First-principles data

r²SCAN run on Al9Rh2, (001) film, about 9 Å thick, with Pt for the outermost Al finished: density of states within about 0.2 eV of the Fermi level = 0.426 states/eV per atom